Calculations on CuZnLaCa in P3m1, trigonal with PET-OMat-S (machine-learned potential) yield a volume per atom of 26.5 Å³ per atom.